scheelite LuVO4 | derived from a search for surface states (r2SCAN) | surface-to-bulk band gap ratio (semilocal DFT) 100 %
pyrochlore Bi2Pt2O7 | derived from a search for surface states (r2SCAN) (remark: may differ on a face or cut of like energy) | surface-to-bulk band gap ratio (semilocal DFT) 0.00 %
TaSb3O7 (No. 4) | derived from a search for surface states (r2SCAN) | surface-to-bulk band gap ratio (semilocal DFT) 100 %
Ga4Al2O9 (No. 165) | derived from a search for surface states (r2SCAN) | surface-to-bulk band gap ratio (semilocal DFT) 94 %